| compound | space group | method | remark | relative energy vs. the P21/m ordering with 67% heteroatomic pairs [meV/atom] |
|---|---|---|---|---|
| Si4TaTi | Pm | r2SCAN | doubtful: it includes the strain energy of another functional's geometry | 1.454 |